DFT results

[DFT (r2SCAN)] L10 FePt: Re ε_r at 633 nm wavelength = 4.4, imaginary permittivity ε″ at 633 nm = 29
[DFT (r2SCAN)] CuAgGa (space group P4/nmm): Re ε_r at 633 nm wavelength = -13, imaginary permittivity ε″ at 633 nm = 18
[DFT (r2SCAN)] LaMgCu (space group No. 51): Re ε_r at 633 nm wavelength = -9.3, imaginary permittivity ε″ at 633 nm = 16
[DFT (r2SCAN)] TiPdCuGa (space group No. 216): Re ε_r at 633 nm wavelength = 3.2, imaginary permittivity ε″ at 633 nm = 14